First-principles data

DFT-r2SCAN gives SnTi2 (space group P6_3/mmc, No. 194) a wavelength of the dip in R(λ) of 670 nm and a dip reflectance of 49 %.
DFT-r2SCAN predicts that Li8IrO6 (space group R-3) has a mean atomic volume of 8.3 A^3/atom.